SnSi3CGe3 (space group R3m), neutral Ge vacancy, 32-atom cell, from the pure elements | SCAN (remark: doubtful: it includes the strain energy of another functional's geometry) | defect formation enthalpy ΔH_f: 1.52 eV
trigonal C3 Hf1 Ta2 (space group P-3m1), neutral carbon monovacancy (V_C) (next to 6 Ta), supercell size: 24 atoms, reference: pure elements | DFT-PBEsol | defect formation enthalpy ΔH_f: 0.71 eV
monoclinic LaTaO4 (lanthanum tantalate) (space group C2/c), neutral oxygen monovacancy (V_O) (4-fold site), supercell size: 24 atoms, reference: pure elements | DFT-PBEsol | defect formation enthalpy ΔH_f: 6.01 eV
trigonal Mg1 S2 Se2 Zn3 (space group P3m1), neutral magnesium monovacancy (V_Mg), supercell size: 32 atoms, reference: pure elements | DFT-PBE | defect formation enthalpy ΔH_f: 4.30 eV
hexagonal N2 Sc1 Ta1 (space group P6_3/mmc), neutral nitrogen monovacancy (V_N), supercell size: 32 atoms, reference: pure elements | SevenNet-0 (machine-learned potential) | defect formation enthalpy ΔH_f: 3.65 eV
HfTe2 (hafnium ditelluride), neutral tellurium monovacancy (V_Te) in a sheet, 36-site supercell, μ_Te at the Te-rich limit | PET-OMAD-S (machine-learned potential) | defect formation enthalpy ΔH_f: 2.37 eV
tetragonal Ba3 Hf1 O9 Sn2 (space group P4/mmm), neutral oxygen monovacancy (V_O) (site 4 of 4), supercell size: 30 atoms, reference: pure elements | DFT-PBEsol | defect formation enthalpy ΔH_f: 4.25 eV
M'-type yttrium tantalate, neutral yttrium monovacancy (V_Y), supercell size: 24 atoms, reference: pure elements | DFT-PBE | defect formation enthalpy ΔH_f: 14.20 eV
trigonal Ga4 S3 Se1 (space group P3m1), neutral gallium monovacancy (V_Ga) (site 3 of 4), supercell size: 32 atoms, reference: pure elements | PET-OMat-S+D3(BJ) (machine-learned potential) | defect formation enthalpy ΔH_f: 3.15 eV
trigonal Hf1 S3 Te1 Zr1 (space group P3m1), neutral sulfur monovacancy (V_S) (site 1 of 3), supercell size: 24 atoms, reference: pure elements | SevenNet-l3i5 (machine-learned potential) (remark: doubtful: it includes the strain energy of another functional's geometry) | defect formation enthalpy ΔH_f: 3.59 eV
trigonal Br1 P1 Ti1 (space group P3m1), neutral bromine antisite on the phosphorus site (Br_P), supercell size: 27 atoms, reference: pure elements | PBE+D3(BJ) | defect formation enthalpy ΔH_f: -1.14 eV
cubic Na1 Sb2 (space group Fd-3m), neutral sodium monovacancy (V_Na), 48-site supercell, μ_Sb at the Sb-rich limit | DFT-PBEsol (remark: doubtful: the cell's symmetry or starting geometry may have kept it from a lower structure) | defect formation enthalpy ΔH_f: 0.83 eV
rhombohedral Ge3 N8 Si3 (space group R3), neutral germanium antisite on the silicon site (Ge_Si), supercell size: 28 atoms, reference: pure elements | DFT-PBEsol | defect formation enthalpy ΔH_f: 2.30 eV
hexagonal Ge5 Si1 (space group P6_3mc), neutral germanium monovacancy (V_Ge) (site 2 of 5), 36-site supercell, μ_Ge at the Ge-rich limit | DFT-PBE (remark: doubtful) | defect formation enthalpy ΔH_f: 2.17 eV
KLaTi2O6 (space group P4/mmm), neutral O vacancy (site 2 of 3), 40-atom cell, from the pure elements | DFT (LDA) | defect formation enthalpy ΔH_f: 6.27 eV
Hf3Zr2N5 (space group R-3m), neutral H interstitial, 30-atom cell, from the pure elements | DFT-r2SCAN | defect formation enthalpy ΔH_f: 1.22 eV
L10 NiCu, neutral nickel antisite on the copper site (Ni_Cu), 32-site supercell, μ_Ni at the Ni-rich limit | MACE-MPA-0 (machine-learned potential) | defect formation enthalpy ΔH_f: 0.06 eV
cubic La1 Pt1 Sb1 (space group F-43m), neutral antimony monovacancy (V_Sb), supercell size: 24 atoms, reference: pure elements | DFT-PBEsol | defect formation enthalpy ΔH_f: 3.10 eV
γ-germanium(IV) nitride (space group Fd-3m), neutral nitrogen monovacancy (V_N), 28-site supercell, μ_Ge at the Ge-rich limit | DFT (LDA) (remark: doubtful: it includes the strain energy of another functional's geometry) | defect formation enthalpy ΔH_f: 2.26 eV
monoclinic Al6 Ga1 P7 (space group Cm), neutral aluminum monovacancy (V_Al) (site 5 of 6), supercell size: 42 atoms, reference: pure elements | DFT-PBEsol (remark: doubtful) | defect formation enthalpy ΔH_f: 5.05 eV
monoclinic Cd2 O8 Sn3 (space group C2/m), neutral cadmium antisite on the tin site (Cd_Sn) (site 2 of 2), supercell size: 26 atoms, reference: pure elements | MS2 (remark: doubtful: it includes the strain energy of another functional's geometry) | defect formation enthalpy ΔH_f: 5.13 eV
trigonal Ga3 In1 S3 Se1 (space group P3m1), neutral selenium monovacancy (V_Se), supercell size: 32 atoms, reference: pure elements | PBE+D3(BJ)-ATM+SOC | defect formation enthalpy ΔH_f: 2.61 eV
monoclinic Ge1 Se6 Sn2 (space group C2/m), neutral fluorine interstitial defect (F_i), supercell size: 27 atoms, reference: pure elements | PBE+D3(BJ) | defect formation enthalpy ΔH_f: -2.09 eV
orthorhombic tridymite (SiO2) (space group C2221), neutral O vacancy (site 2 of 3), 36-atom cell, Si-rich | DFT-r2SCAN (remark: doubtful: it includes the strain energy of another functional's geometry) | defect formation enthalpy ΔH_f: 0.79 eV